Within r²SCAN, Ag (Fm-3m) is found to have a Drude plasma energy (mean over directions) of 9.222 eV and a resistivity times mean free path, ρλ (mean over directions) of 8.637 10⁻¹⁶ Ω m². Experiment gives Ag (Fm-3m) a plasma energy of 9 eV.
Pd was studied in r²SCAN, where its Drude plasma energy (mean over directions) equals 7.121 eV and its resistivity times mean free path, ρλ (mean over directions) equals 4.557 10⁻¹⁶ Ω m². Experiment gives it a plasma energy of 5.67 eV (from infrared Drude fit, optical).
Ag1 Cd1 (P-3m1, trigonal) (superlattice period 2 + 2) was studied in GGA-PBE, where its Drude plasma energy (mean over directions) equals 7.773 eV, its Drude plasma energy (in the basal plane) equals 7.744 eV, its Drude plasma energy (along c) equals 7.829 eV, its resistivity times mean free path, ρλ (mean over directions) equals 10.41 10⁻¹⁶ Ω m², its resistivity times mean free path, ρλ (in the basal plane) equals 10.15 10⁻¹⁶ Ω m² and its resistivity times mean free path, ρλ (along c) equals 10.98 10⁻¹⁶ Ω m².
Co1 Ir1 (P-6m2, hexagonal) (superlattice period 1 + 1) was studied in GGA-PBEsol (remark: not the ground state; doubtful), where its Drude plasma energy (mean over directions) equals 6.421 eV, its Drude plasma energy (along c) equals 6.640 eV and its resistivity times mean free path, ρλ (along c) equals 3.802 10⁻¹⁶ Ω m².
Pb1 Sn1 (P4/mmm, tetragonal) (superlattice period 1 + 1) was studied in GGA-PBEsol, where its Drude plasma energy (mean over directions) equals 9.299 eV, its Drude plasma energy (in the basal plane) equals 9.519 eV, its Drude plasma energy (along c) equals 8.840 eV, its resistivity times mean free path, ρλ (mean over directions) equals 8.096 10⁻¹⁶ Ω m², its resistivity times mean free path, ρλ (in the basal plane) equals 7.791 10⁻¹⁶ Ω m² and its resistivity times mean free path, ρλ (along c) equals 8.783 10⁻¹⁶ Ω m².
Within GGA-PBE, B2 CuPd (Pm-3m) (1 + 1 superlattice) is found to have a Drude plasma energy (mean over directions) of 5.702 eV and a resistivity times mean free path, ρλ (mean over directions) of 9.702 10⁻¹⁶ Ω m².
AgPt (P4/mmm) (1 + 1 superlattice) was studied in MS2, where its Drude plasma energy (mean over directions) equals 6.947 eV, its Drude plasma energy (in the basal plane) equals 7.679 eV, its Drude plasma energy (along c) equals 5.181 eV, its resistivity times mean free path, ρλ (mean over directions) equals 8.260 10⁻¹⁶ Ω m², its resistivity times mean free path, ρλ (in the basal plane) equals 6.724 10⁻¹⁶ Ω m² and its resistivity times mean free path, ρλ (along c) equals 15.21 10⁻¹⁶ Ω m².